Computed values

Cu<sub>2</sub>NiSiO<sub>5</sub> [C2/m] was studied in r2SCAN+U, where its strength of the strongest infrared line equals 863 km/mol per formula unit, its strength per volume of all the infrared lines equals 50.34 km/mol per Å³, its share of the strongest infrared line in the strength of all equals 17 % and its highest vibration at Γ, without the longitudinal shift equals 970 cm⁻¹. In<sub>2</sub>Sb<sub>4</sub>S<sub>9</sub> [P-3c1] was studied in r2SCAN's bands fitted to HSE06's (with spin-orbit coupling), where its band gap of the bands used, in HSE06 with spin-orbit coupling equals 0.55 eV. Within DFT (r2SCAN), the (10-10) surface of V<sub>2</sub>GaN MAX phase is found to have a surface energy of 1.6 J/m2. Within G0W0 from r2SCAN, BaCoTeO<sub>6</sub> [P312] (start: r²SCAN) is found to have a band gap by G0W0 from r2SCAN of 2.01 eV, a least direct gap within one spin by G0W0 from r2SCAN of 2.01 eV, a splitting of the conduction edge between the spins by G0W0 from r2SCAN of 0.00 eV and a splitting of the valence edge between the spins by G0W0 from r2SCAN of 0.00 eV. Within DFT (r2SCAN), cobalt pyrovanadate [P2<sub>1</sub>/c] is found to have an energy of formation of -2.1 eV/atom. Within DFT (r2SCAN), post-spinel NaRu<sub>2</sub>O<sub>4</sub> is found to have a bulk modulus of 174 GPa. Er<sub>5</sub>Si<sub>3</sub> [P6<sub>3</sub>/mcm] was studied in DFT (r2SCAN), where its resistivity at 300 K of a square wire 8 nm wide in r2SCAN, with any correction for spin-orbit coupling equals 147.9 μΩ cm, its Drude lifetime of the electrons at 300 K equals 12.0 fs, its phonon-limited resistivity at 77 K by Ziman's formula in r2SCAN, with any correction for spin-orbit coupling equals 20.84 μΩ cm, its plasma energy in r2SCAN equals 1.92 eV, its rise of the phonon-limited resistivity with temperature at 300 K in r2SCAN, with any correction for spin-orbit coupling equals 0.355 % per K and its ratio of the highest to the lowest resistivity by direction in r2SCAN, with any correction for spin-orbit coupling equals 1.07. The (70-1) surface of Cu<sub>3</sub>Ga<sub>3</sub>Te<sub>4</sub>Se<sub>2</sub> [C2] was studied in r2SCAN+rVV10, where its surface energy equals 0.5 J/m2. Within a photodiode's simulation (drift-diffusion, with HSE06's gap and AMSET on r2SCAN's bands), NaAg<sub>3</sub>O<sub>2</sub> [Ibam] is found to have a photodiode bandwidth of 1.13 GHz, a bandwidth-efficiency product of 1.13 GHz, a saturation current density of 46.5 A/cm² and a quantum efficiency at 355 nm of 100 %. Within DFT (r2SCAN), Sc2Mo [Cmcm] is found to have a width of the hyperbolic range of photon energy of 0.00 eV, a chroma C* of 2, a lightness L* of 76, a redness a* of 1, a yellowness b* of -2 and a least plasma energy over polarisations of 1.74 eV. Within hybrid DFT (HSE06), Cu<sub>2</sub>ZnSnTe<sub>2</sub>S<sub>2</sub> [C2] is found to have an energy of formation of -0.4 eV/atom. aluminum nitride [F-43m] was studied in hybrid DFT (HSE06), where its lattice thermal conductivity in its best direction at 300 K by the Boltzmann equation in HSE06 equals 313.63 W/(m K) and its rise in the lattice thermal conductivity in HSE06 at 300 K with one isotope of each element equals 0.1 %. TiTaMo [Cm] (spin polarisation off) was studied in r2SCAN+rVV10, where its density equals 10.84 g/cm³, its cohesive energy equals 6.49 eV/atom and its states at Fermi level equals 1.271 per eV per atom. xenotime-type gadolinium arsenate was studied in hybrid DFT (HSE06), where its calculated least direct gap equals 6.12 eV, its density equals 6.03 g/cm³ and its energy above competing phases equals -201 meV/atom. zinc-blende cadmium sulphide was studied in DFT (r2SCAN), where its hydrostatic piezoelectric coefficient equals 0.0 pC/N, its largest piezoelectric shear coefficient equals 11.4 pC/N, its largest coupling of a shear thickness vibration equals 4.0 % and its sensing figure of a clamped film equals 4.0 GV/m. The (20-1) surface of Bi<sub>6</sub>OsO<sub>12</sub> [P-1] was studied in DFT (r2SCAN) (remark: perhaps lowered by a distortion), where its surface energy equals 0.3 J/m2. Tl2Hg5Te8 [I-4m2] was studied in r2SCAN+rVV10, where its density equals 7.64 g/cm³, its energy above competing phases equals 32 meV/atom, its cohesive energy equals 2.05 eV/atom and its states at Fermi level equals 0.01 per eV per atom. Within DD-RSH-CAM with spin-orbit coupling, hexagonal YGaO<sub>3</sub> [P6<sub>3</sub>cm] is found to have a calculated excess of the least direct gap over the band gap by DD-RSH-CAM of 0.06 eV. Within DFT (r2SCAN), the (100) surface of Rb<sub>2</sub>Ge<sub>2</sub>S<sub>5</sub> [C2/c] is found to have a surface energy of 0.1 J/m2. Within rev-vdW-DF2, SrCuSF [P4/nmm] is found to have a density of 5.02 g/cm³ and an energy above competing phases of -18 meV/atom. Within DFT (r2SCAN), Sc<sub>2</sub>PdAl [P4/mmm] is found to have an energy of formation of -0.7 eV/atom. GeSeS [I2<sub>1</sub>2<sub>1</sub>2<sub>1</sub>] was studied in r2SCANh, where its volume equals 26 Å³/atom. Sc<sub>5</sub>ZrN<sub>6</sub> [C2/m] was studied in DFT (r2SCAN), where its product of λ and the phonons' mean square energy in r2SCAN, with any correction for spin-orbit coupling equals 661 meV² and its logarithmic mean energy of the phonons that couple in r2SCAN, with any correction for spin-orbit coupling equals 49.3 meV. The (112) surface of YNiIn2 [Cmcm] (no spin) was studied in DFT (r2SCAN), where its work function equals 4.0 eV.